Computed values

aqueous half-reaction [Fe(C3H4N2)(H2O)5]³⁺ + e⁻ → [Fe(C3H4N2)(H2O)5]²⁺, ligand, in any protonation state: pyrazole by LC-ωPBE-D3(BJ)/SMD//B3LYP-D4 with no outer waters and a literature proton hydration energy (remark: the same calculation in ωB97M-V/SMD missed its lab check; the method's mean absolute error on like measurements is 0.44 V) → standard reduction potential vs SHE 1.84 V
half-reaction [PtCl(OH)4(H2O)]⁻(aq) + 2 H⁺(aq) + 2 e⁻ → [PtCl(OH)2(H2O)]⁻(aq) + 2 H2O by r²SCAN-D4/SMD//B3LYP-D4 with 12 explicit outer waters (remark: the method's mean absolute error on like measurements is 0.30 V) → standard reduction potential vs SHE 0.70 V
the aqueous half-reaction [Cu(C3H6NO2)(H2O)4]⁺ + e⁻ ⇌ [Cu(C3H6NO2)(H2O)] + 3 H2O, ligand, in any protonation state: β-alaninate by PBE0-D3(BJ)/SMD//B3LYP-D4 with 12 explicit outer waters (remark: the method's mean absolute error on like measurements is 0.19 V) → standard reduction potential vs SHE 0.15 V
half-reaction [GeCl3(OH)2]⁻(aq) + 2 H⁺(aq) + 2 e⁻ → [GeCl3]⁻(aq) + 2 H2O by PBE0-D3(BJ)/SMD//B3LYP-D4 with 12 explicit outer waters (remark: the method's mean absolute error on like measurements is 0.19 V) → standard reduction potential vs SHE 0.06 V
aqueous one-electron couple [WOF5]⁻ + e⁻ ⇌ [WOF5]²⁻ by ωB97M-V/SMD//B3LYP-D4 with 12 explicit outer waters (remark: the method's mean absolute error on like measurements is 0.19 V) → standard reduction potential vs SHE -0.05 V
the aqueous half-reaction [TiOCl(H2O)4]⁺ + e⁻ ⇌ [TiCl(OH)2(H2O)3] by LC-ωPBE-D3(BJ)/SMD//B3LYP-D4 with no outer waters and a literature proton hydration energy (remark: the same calculation in ωB97M-V/SMD missed its lab check; the method's mean absolute error on like measurements is 0.44 V) → standard reduction potential vs SHE -0.12 V
aqueous half-reaction [Ni(NH3)4(H2O)2]³⁺ + e⁻ → [Ni(NH3)4(H2O)2]²⁺ by r²SCAN-D4/SMD//B3LYP-D4 with 12 explicit outer waters (remark: the method's mean absolute error on like measurements is 0.30 V) → standard reduction potential vs SHE 1.11 V